Computed values

In2GaScN4 in I-4, No. 82, (100) plane strained biaxially by +1.6%
functional: PBEsol
volume: 14.2 Å³/atom